Calculations on trigonal ordered Sn₀.₂₅Si₀.₇₅C (P3m1) with HSE06@PBE yield a calculated VBM–CBM gap of 1.9 eV. Calculations on tetragonal Se₇S (I4/mmm) with DFT-PBE yield a formation enthalpy of 0.2 eV per atom.